DFT results

crystal  symmetry  theory  result
La8CoRhAu2  P2/m  r²SCAN  La 5d PDOS at E$_{F}$ (states/eV/La atom) 1.19; La 4f PDOS at E$_{F}$ (states/eV/La atom) 0.12; Co 3d PDOS at E$_{F}$ (states/eV/Co atom) 0.31; Rh 4d PDOS at E$_{F}$ (states/eV/Rh atom) 0.16; Au 5d PDOS at E$_{F}$ (states/eV/Au atom) 0.074
tetragonal Ag$_{2}$ScY  P4/mmm  r²SCAN  Y 4d PDOS at E$_{F}$ (states/eV/Y atom) 0.80; Sc 3d PDOS at E$_{F}$ (states/eV/Sc atom) 0.95; Ag 4d PDOS at E$_{F}$ (states/eV/Ag atom) 0.055
tetragonal Rh$_{2}$CoScC  P4/mmm  r²SCAN  Sc 3d PDOS at E$_{F}$ (states/eV/Sc atom) 0.046; Co 3d PDOS at E$_{F}$ (states/eV/Co atom) 0.44; Rh 4d PDOS at E$_{F}$ (states/eV/Rh atom) 0.35; C 2p PDOS at E$_{F}$ (states/eV/C atom) 0.095
orthorhombic Sn$_{2}$GaIn$_{2}$Zn  Ibam  r²SCAN  Zn 3d PDOS at E$_{F}$ (states/eV/Zn atom) 0.011; In 5s PDOS at E$_{F}$ (states/eV/In atom) 0.14; In 5p PDOS at E$_{F}$ (states/eV/In atom) 0.31; Ga 4s PDOS at E$_{F}$ (states/eV/Ga atom) 0.14; Ga 4p PDOS at E$_{F}$ (states/eV/Ga atom) 0.28; Sn 5s PDOS at E$_{F}$ (states/eV/Sn atom) 0.069